Within EV93, monoclinic In2Ga2SSe3 [Pm, monoclinic] is found to have a mean electron mass of 0.21 electron masses.

monoclinic Ru2Nb2C3 [C2/m, monoclinic] (-1% equibiaxial strain in (010)) was studied in PET-OMat-S (machine-learned potential), where its volume equals 12.0 Å³ per atom.